Computed values

| compound | space group | case | functional | remark | isotropic hyperfine parameter a for ¹⁸³W [MHz] |
|---|---|---|---|---|---|
| ferroelectric orthorhombic HfO2 | - | W on the Hf site (W_Hf), charge -3, spin 1/2, about C1 symmetry, nucleus: W with 5 O at 2.03 to 2.32 Å and 1 Hf at 2.92 Å, part of the defect and with the most spin | DD-PBE0 on HSE06 geometries | transition-metal guests' couplings missed their lab check; much of the isotropic part may be the PAW potential's error; the PAW potential made test molecules' isotropic parts too large; the electron may be partly the host's own; the orbital term is left out, and may be large; the isotropic part lacks core polarization | -97.5 |
| HfZrO4 | No. 7 | complex formed by a missing O atom and W on the Hf site (v_O–W_Hf), polar orthorhombic phase, Hf and Zr in alternate (001) planes, charge +1, spin 1/2, on the O site with 2 Hf and 2 Zr at a mean 2.19 Å, about C1 symmetry, nucleus: W with 6 O at 1.94 to 2.16 Å, part of the defect and with the most spin | PBEsol on HSE06 geometries | transition-metal guests' couplings missed their lab check; much of the isotropic part may be the PAW potential's error; the PAW potential made test molecules' isotropic parts too large; the orbital term is left out, and may be large; the isotropic part lacks core polarization | -90.7 |